Ag3InSn2 (Cmcm) | DFT (r2SCAN) | principal EFG component V<sub>zz</sub> at the In site -10.2 ×10²¹ V/m² | asymmetry parameter η of the In EFG tensor 0.45 | absolute value of the nuclear quadrupole coupling constant of indium 191 MHz | position of the highest-frequency peak in the indium NQR spectrum 31.4 MHz | principal EFG component V<sub>zz</sub> at the Sn site -10.9 ×10²¹ V/m² | asymmetry parameter η of the Sn EFG tensor 0.67